Within DFT-HSE06, Ca₃Sr₃SeTeS₄ (space group C2) (2 + 2 superlattice) is found to have a mean bond length at the Ca site for 6-fold coordination of 2.970 Å and a mean bond length at the Sr site for 6-fold coordination of 3.066 Å.

Within DFT-HSE06, SrCaVO3 (space group P2/c) (2 + 2 superlattice) (remark: not the ground state) is found to have a mean bond length at the Ca site for 6-fold coordination of 2.400 Å and a mean bond length at the Sr site for 6-fold coordination of 2.483 Å.